Computed values

Calculations on monoclinic ordered Mg0.5Zn0.5S0.5Se0.5 (No. 10) with vdW-DF-cx yield a density of states within about 0.2 eV of the Fermi level of 0.185 states/eV per atom.
Calculations on monoclinic Cu4AgSn intermetallic (No. 5) with HSE12s yield a density of states within about 0.2 eV of the Fermi level of 0.214 states/eV per atom.